Calculated properties

Formula; Symmetry; Case; Functional; Remark; Isotropic ⁶⁹Ga hyperfine coupling a [MHz]; Axial ⁶⁹Ga hyperfine coupling b (A∥ = a + 2b) [MHz]
wurtzite GaN; P63mc; B on Ga's site next to Fe on Ga's site, charge 0, spin 5/2, about C1 symmetry, nucleus: Ga with 4 N at 1.95 to 1.96 Å, 3.24 Å from the atom with the most spin; DD-PBE0 on HSE06 geometries; the isotropic part lacks core polarization; 6.49; 0.99
monoclinic gallium(III) oxide; -; Sr dopant on a Ga site (SrGa), charge +1, spin 1, on the Ga site with 6 O at a mean 2.00 Å, about Cs symmetry, nucleus: Ga with 4 O at 1.82 to 1.87 Å, 2.9 Å from the atom with the most spin, mean of 2 alike; DD-PBE0 on HSE06 geometries; "a lower, rearranged state exists; the isotropic part lacks core polarization"; -17.9; -0.38
GaP (gallium(III) phosphide); -; O-Si pair (OP–SiGa), charge -1, spin 1/2, about C1 symmetry, nucleus: Ga with 4 P at 2.37 to 2.39 Å, 7.09 Å from the atom with the most spin; HSE06 hybrid DFT; "this charge is never the stable one; the isotropic part lacks core polarization"; 224; 6.79
4H-silicon carbide; -; Ga-vacancy pair (GaSi–VC), 4H polytype, charge 0, spin 1/2, on the hexagonal site of Si and the quasi-cubic site of C, about Cs symmetry, nucleus: Ga with 3 C at 1.98 to 2.00 Å, part of the defect, 3.11 Å from the atom with the most spin; r2SCAN on HSE06 geometries; "rough, as it's sensitive to the k-mesh; the isotropic part lacks core polarization; in a test radical the isotropic part was over 25% off the all-electron value"; -46.7; -3.80
GaAs (gallium(III) arsenide); -; B-H pair (B_Ga–H_i), charge 0, spin 1/2, about C3v symmetry, nucleus: Ga with 4 As at 2.45 to 2.46 Å, 10.49 Å from the atom with the most spin, mean of 3 alike; DD-PBE0 on HSE06 geometries; the isotropic part lacks core polarization; 7.56; 0.17
MgO; Fm-3m; Ga on Mg's site next to interstitial H, charge -1, spin 1/2, about C3v symmetry, nucleus: Ga with 1 H at 1.61 Å, part of the defect and with the most spin; HSE06 hybrid DFT; "this charge is never the stable one; the isotropic part lacks core polarization"; 7480; 18.3
ordered Hf0.5Zr0.5O2; Pc, No. 7; Ga-W pair (GaHf–WHf), polar orthorhombic phase, Hf and Zr in alternate (001) planes, charge -1, spin 1, about C1 symmetry, nucleus: Ga with 5 O at 1.94 to 2.09 Å, part of the defect, 3.65 Å from the atom with the most spin; r2SCAN on HSE06 geometries; "the isotropic part lacks core polarization; in a test radical the isotropic part was over 25% off the all-electron value"; 47.0; 1.04
α-aluminum oxide; -; Ga-Zn pair (GaAl–ZnAl), charge 0, spin 1/2, about C1 symmetry, nucleus: Ga with 6 O at 1.89 to 2.09 Å, part of the defect, 4.26 Å from the atom with the most spin; r2SCAN on HSE06 geometries; "HSE06, which gave the structure, may spread the hole too far; the isotropic part lacks core polarization; in a test radical the isotropic part was over 25% off the all-electron value"; -16.3; 0.24